* a-InGaZnO4 model prepared by cooling at 270 K/ps, In atom (bonded to 6 O; to 5 O without the defect; 3.25 Å from the defect) at interstitial H (charge +1; as a hydroxyl; nearest metals Ga at 2.4 Å, Zn at 2.4 Å, Zn at 2.6 Å, Zn at 2.9 Å and Zn at 3.2 Å): r²SCAN (remark: not checked against measurements; a learned potential made the glass; without the cell's charged background, about 0.2 eV higher per unit of positive charge; with the core hole its sign may differ) initial-state In 1s binding energy relative to the average for indium in the defect-free film -0.38 eV, initial-state In 1s core-level shift (CLS) from the same atom's binding energy in the pristine structure -0.14 eV